{"formula": "β-Ga2O3", "sg": "C2/m", "case": "gallium-site gold, octahedral Ga site, neutral", "xc": "DFT (PBEsol)", "smallest eigenvalue of the on-site force-constant matrix of Au [eV/Å²]": 15.0, "Au self-force constant in the principal direction of intermediate stiffness [eV/Å²]": 36.1, "on-site spring constant k_max of gold in the direction of greatest stiffness [eV/Å²]": 38.1}
{"formula": "AlN", "case": "gold interstitial defect, charge +1", "xc": "DFT (r2SCAN)", "remark": "rough, as an atom is too loosely held to be harmonic", "smallest eigenvalue of the on-site force-constant matrix of Au [eV/Å²]": 2.1, "Au self-force constant in the principal direction of intermediate stiffness [eV/Å²]": 16.3, "on-site spring constant k_max of gold in the direction of greatest stiffness [eV/Å²]": 47.8}